Simulation summary

Formula  Space group  System  Functional  Density of states within about 0.2 eV of the Fermi energy [states/eV per atom]
(101̄0) Y₂ScGa₆ surface  No. 191  12.7 Å slab  HISS  0.373